Formula & Symmetry & Functional & Remark & Result \\
\hline
monoclinic MnNbO$_{4}$ & Cc & r2SCAN+U & the magnetic order is undecided & largest atomic moment 3.39 μB; magnetisation 0.69 T; lead of parallel spins over the best other order 0.1 meV per magnetic atom \\
monoclinic Sc$_{2}$CrMoN$_{5}$ & P2$_{1}$/m & r²SCAN & - & largest atomic moment 2.29 μB; magnetisation 0.00 T; size of the spin polarisation at Fermi level 0.00 %; lead of parallel spins over the best other order -93 meV per magnetic atom \\
monoclinic Mo(NH$_{3}$)$_{4}$O(OH)·2H$_{2}$O & Cm & r2SCAN+rVV10 & - & largest atomic moment 1.28 μB; magnetisation 0.00 T \\
Sr2Gd2O5 & P4/mmm & r²SCAN & - & largest atomic moment 6.77 μB; magnetisation 0.00 T; lead of parallel spins over the best other order -2 meV per magnetic atom \\